orthorhombic MoW2Sn6 (C222, #21); DFT-PBE; calculated band gap: 0.00 eV